According to CCSD(T)//ωB97X-D3(BJ), the gas-phase dissociative electron attachment e⁻ + SnMeF2 → SnMeF⁻ + F (remark: not checked against measurements) has a minimum energy thermochemically required for the reaction at 0 K of 2.65 eV.
According to r2SCAN+rVV10, the reaction HfBr* + F* + HBr(g) → HfBr2* + HF(g) at a top Hf atom (originally bonded to 6 F) on HfOF<sub>2</sub> (amorphous) (1.39 nm² cell) (remark: not checked against measurements; one site of one small amorphous model) has a reaction energy of ligand uptake of 0.09 eV.
According to rev-vdW-DF2, outward migration of oxygen at the Al/Rh-terminated (110) surface of RhAl (the most weakly bound atom of an adsorbed layer of 10.6 O atoms/nm² (8 per cell), with the others left on the surface, from its most stable site up to 2.15 Å deep to that on the surface) (remark: not checked against measurements; the layer reconstructs the surface, and other reconstructions may be lower; a whole plane shifted sideways, so it may depend on the slab's size; metastable, as a structure with another adatom moved lies lower; the saddle leads back to the surface on both sides, so it isn't this hop's and may be wrong) has a pre-exponential factor at 300 °C of 5.9e+12 s⁻¹.
At the ωB97M-V//r2SCAN+rVV10 level, the reaction O-H* + SiH2(NHtBu)2 → O-SiH2(NHtBu)* + tBuNH2 (first ligand exchange) on α-cristobalite SiO2(101) with 4.9 single silanols per nm² (1.63 nm² cell) (remark: not checked against measurements) shows an adsorption energy prior to reaction, negative for binding of -1.12 eV, a reaction energy ΔE, separated reactants → separated products of -1.16 eV, a reaction energy ΔE, separated reactants → adsorbed products (before desorption) of -1.68 eV and an E<sub>des</sub> of the gaseous product of 0.52 eV.
At the r2SCAN+SOC level, CaIn [I4/mmm] (r2SCAN structure) shows a Fermi velocity averaged over the Fermi surface of 6.86 ×10⁵ m/s.
According to HSE06-D3//r2SCAN+rVV10, HfCl<sub>4</sub> adsorption on isolated single-layer h-BN without a substrate (coverage 0.74 per nm², intact) (remark: not checked against measurements) has a ΔE<sub>ads</sub> (negative means binding) of -0.52 eV.
According to r2SCAN-D4/SMD//B3LYP-D4, the aqueous cleavage of the Si-O bond of SiF2-O in the ring SiF2O(SiH2O)2 (a cluster model of strained SiO2) by acid hydrolysis with H3O⁺ (3 further explicit waters, etchant at 1 mol/L, associative path) (remark: this method missed its lab check; probably too high, as the hydronium must stay beside the bond) has a ΔG of the reactant complex vs. separated reactants (25 °C) of 31.9 kJ mol⁻¹, a free-energy difference at 25 °C (first intermediate, an adduct, minus separated reactants) of 63.3 kJ mol⁻¹, a Gibbs free energy of TS2 (2 H transfers) relative to the separated reactants at 25 °C of 69.7 kJ mol⁻¹, a relative Gibbs energy of the adduct INT2 (25 °C, separated reactants as zero) of 61.2 kJ mol⁻¹ and a ΔG of the product complex vs. separated reactants (25 °C) of 25.2 kJ mol⁻¹.
At the optB88-vdW//rev-vdW-DF2 level, the reaction Rh(EtCp)* + O* → Rh(cyclo[C(CHCH3)CHCHCHCH])* + OH* on Rh(111) (remark: the same calculation in rev-vdW-DF2 missed its lab check; the barrier may be too low, as DFT didn't follow the whole path) shows an E<sub>a</sub> relative to separately adsorbed reactants of 1.06 eV.
At the GGA-PBEsol level, a (001) superlattice of rutile TiO2 and ZrO2 (1 and 3 cation planes in turn, stress-free, space group Cmmm, the ideal rutile cell's axes a ≤ b, single domain at 0 K and fixed strain) (remark: the same calculation in r2SCAN+rVV10 missed its lab check; undoped rutile TiO2 comes out much too soft) shows a dielectric constant perpendicular to the layers from a finite difference between ±1 MV/cm of 87.3, an induced dipole moment per unit volume perpendicular to the layers at 1 MV/cm of 7.65 μC/cm2 and a stored energy density at an out-of-plane field of 1 MV/cm of 3.73 J/cm³.
According to r2SCAN + a Boltzmann size-effect model, β-MoB [Cmcm] ((011) top surface, current along [100], single crystal with fully diffuse surfaces) (remark: not checked against measurements; its bulk resistivity comes from a calculation that missed its lab check) has a ρ(295 K) of a square wire, w = h = 5 nm of 38.0 μΩ·cm, a ρ(295 K) of a square wire, w = h = 10 nm of 26.8 μΩ·cm and a ρ(295 K) of a square wire, w = h = 20 nm of 21.3 μΩ·cm.
At the r²SCAN level, V_OH defect (one H inside an O vacancy) in a-In-Ga-Zn-O with In:Ga:Zn = 1:3:6 (charge +1, with H bonded to Zn at 1.79 Å, In at 1.92 Å, and 2.84 Å from the nearest O) (remark: a learned potential made the glass; this method's wavenumbers just missed their lab check) shows a highest-frequency H vibrational mode (harmonic) of 1172 cm⁻¹ and a Bader charge of the hydrogen atom of -0.46 e.
According to r2SCAN+rVV10, interstitial Si (Si<sub>i</sub>) in 2H-WSe<sub>2</sub> [P6<sub>3</sub>/mmc] has a shortest Si–Se bond length, q = 0 of 2.10 Å, a shortest Si–Se bond length, q = -1 of 2.10 Å and a shortest Si–Se bond length, q = -2 of 2.09 Å.
According to LAK on r2SCAN geometries, an O atom (neighbours Ga at 1.85 Å (which has 4 O), Zn at 1.95 Å (4 O), Zn at 2.05 Å (5 O), Zn at 2.07 Å (4 O); 2.57 Å from the defect) at interstitial H (charge -1; as H on metal; nearest metals Zn at 1.7 Å, Zn at 1.8 Å, In at 2.1 Å, In at 3.1 Å and In at 3.3 Å) in amorphous In-Ga-Zn oxide (In:Ga:Zn = 2:1:1) (remark: such values missed their lab check; a learned potential made the glass; usually not the lowest form at this charge; the sign means little, as η is near 1) has an oxygen-17 quadrupolar coupling C_Q of -2.28 MHz and an EFG asymmetry parameter η of 0.91.
According to r²SCAN, defect-free O site near the all-amorphous interface of Al<sub>2</sub>O<sub>3</sub> on InGaZnO<sub>4</sub> (6.4 Å into the amorphous InGaZnO4 from interface 1, total charge +1, reaction: among the atoms of O-H, a step that breaks In-O, Zn-O and O-H and forms Zn-O and O-H) (remark: one path at one site in one model; not checked against measurements) has an energy change of the reaction (products minus reactants) of 0.33 eV.
At the B2GP-PLYP-D3(BJ)//ωB97X-D3(BJ) level, gaseous BCl2(NHMe) (name: dichloro(methylamino)borane) (remark: not checked against measurements) shows an adiabatic ionization energy of 9.70 eV.
According to rev-vdW-DF2//r2SCAN+rVV10, the reaction YCl3(PMe3)* + 3 H* (on O) → Y vacancy holding 3 H + YCl3(PMe3)(g) at a top Y atom (originally bonded to 5 O) on bare bixbyite Y<sub>2</sub>O<sub>3</sub>(111) surface (1.94 nm² cell) (remark: not checked against measurements; a state may be metastable) has an E<sub>des</sub>(etch product) of 5.97 eV.